Ni3Pt7 (C2/m), (11-2) surface by r²SCAN → work function 5.26 eV
magnesium oxide (Mg₄O) (R3̄m), (011̄8) surface plane by r²SCAN → work function 3.40 eV